{"formula": "Ga6InAs6Sb", "sg": "Cm, no. 8", "case": "Sn-for-Ga substitution (Sn(Ga)) (site 5 of 6), 1 out of 18", "xc": "SevenNet-l3i5 (machine-learned potential)", "substitution energy E_sub [eV]": 0.66}
{"formula": "Zn2Zr3Sc2", "sg": "R3m, no. 160", "case": "Au-for-Zn substitution (Au(Zn)) (next to 4 Sc, 3 Zn and 4 Zr), 1 out of 8", "xc": "optB88-vdW", "remark": "doubtful: it includes the strain energy of another functional's geometry", "substitution energy E_sub [eV]": -0.84}
{"formula": "rhombohedral graphite (carbon)", "sg": "R-3m, no. 166", "case": "substitutional Li (Li(C)), 1 out of 50", "xc": "rMS-RPBEl", "remark": "doubtful: it includes the strain energy of another functional's geometry", "substitution energy E_sub [eV]": 6.57}
{"formula": "dinickel boride (Ni2B)", "sg": "I4/mcm, no. 140", "case": "Rh-for-Ni substitution (Rh(Ni)), 1 out of 16", "xc": "PBEsol", "substitution energy E_sub [eV]": 0.37}
{"formula": "AlSr2BaO4F", "sg": "I4/mcm, no. 140", "case": "Cd-for-Sr substitution (Cd(Sr)), 1 out of 8", "xc": "BLYP", "remark": "doubtful: it includes the strain energy of another functional's geometry", "substitution energy E_sub [eV]": 4.72}
{"formula": "M-type lutetium tantalate", "sg": "C2/c, no. 15", "case": "Cr-for-Lu substitution (Cr(Lu)), 1 out of 4", "xc": "MS-B86bl", "remark": "doubtful: it includes the strain energy of another functional's geometry", "substitution energy E_sub [eV]": 5.42}
{"formula": "Cu2PtCo", "sg": "P4mm, no. 99", "case": "Al-for-Pt substitution (Al(Pt)), 1 out of 8", "xc": "r2SCAN", "substitution energy E_sub [eV]": -1.18}
{"formula": "pentaniobium trisilicide (Nb5Si3)", "sg": "Fmmm, no. 69", "case": "Ir-for-Nb substitution (Ir(Nb)) (site 1 of 3), 1 out of 20", "xc": "r2SCAN", "substitution energy E_sub [eV]": 0.42}
{"formula": "PtIr2", "sg": "I4/mmm, no. 139", "case": "Ni-for-Pt substitution (Ni(Pt)), 1 out of 9", "xc": "r2SCAN+rVV10", "substitution energy E_sub [eV]": -0.06}
{"formula": "Ta3Ti5N4", "sg": "P4mm, no. 99", "case": "Zr-for-Ti substitution (Zr(Ti)) (site 1 of 5), 1 out of 20", "xc": "r2SCAN+SOC", "remark": "doubtful: it includes the strain energy of another functional's geometry", "substitution energy E_sub [eV]": 0.71}
{"formula": "Au2BaP4", "sg": "Fddd, no. 70", "case": "Sb-for-P substitution (Sb(P)), 1 out of 16", "xc": "HSE06", "remark": "doubtful: it includes the strain energy of another functional's geometry", "substitution energy E_sub [eV]": 0.49}
{"formula": "orthorhombic perovskite BTO", "case": "Ir-for-Ti substitution (Ir(Ti)), 1 out of 6", "xc": "HSE06", "substitution energy E_sub [eV]": 7.96}